r²SCAN+rVV10 gives a (110)-oriented surface of NbRhGe (F-43m, No. 216) a surface energy of 2.6 J/m². DFT-r2SCAN predicts that a (0001)-oriented surface of Li5Cu2Si2 (P-3m1, No. 164) has a surface energy of 0.4 J/m². DFT-r2SCAN predicts that the (331) surface of half-Heusler LuNiBi (F-43m) (no spin) (remark: may be polar) has a surface energy of 1.4 J/m². DFT-r2SCAN gives a (101)-oriented surface of Hf3CoRh2Bi3 (I-4m2, No. 119) (spin-unpolarized) (remark: may be polar) a surface energy of 1.7 J/m². DFT-r2SCAN predicts that the (012) surface of BaPbLa2Ga2O8 (P2/m) has a surface energy of 0.9 J/m². DFT-r2SCAN predicts that a (101)-oriented surface of Be4SiAs2Se3 (I-4m2, No. 119) (remark: may be polar) has a surface energy of 0.8 J/m². DFT-r2SCAN gives a (13-1)-oriented surface of Si5C2N4 (Cm, No. 8) (remark: may be polar) a surface energy of 3.2 J/m². DFT-r2SCAN predicts that the (11-24) surface of NiAs-type BaO (P63/mmc) has a surface energy of 0.6 J/m². DFT-r2SCAN gives a (111)-oriented surface of Au3Ge2Si3P6 (I-43m, No. 217) (remark: may be polar) a surface energy of 0.9 J/m². r²SCAN+rVV10 predicts that a (11-20)-oriented surface of Ba6HfTe4S6 (P-3, No. 147) has a surface energy of 0.5 J/m². r²SCAN+rVV10 predicts that the (010) surface of PbSnSe2 (P21/c) has a surface energy of 0.3 J/m². r²SCAN+rVV10 gives a (110)-oriented surface of zinc-blende MgTe a surface energy of 0.5 J/m².